{"compound": "bare Rh(111)", "system": "surface Rh atom (bonded to 9 Rh, and to Ta of the adsorbate; 0.2 Å above the adsorbate-free surface's top heavy atom) beside reacted Ta(NMe2)5 (split into C8H24N4Ta (on Rh) and C2H6N (on Rh)), coverage 1.01 per nm²", "method": "PBEsol ΔSCF on r2SCAN+rVV10 geometries", "remark": "its lab check passed, but had no case like this; other products may be lower", "Rh 3d5/2 core-level binding energy relative to E_F (calibrated against one experimental peak) [eV]": 307.06, "Rh 3d5/2 chemical shift referenced to the substrate's own Rh 3d5/2 line [eV]": -0.15}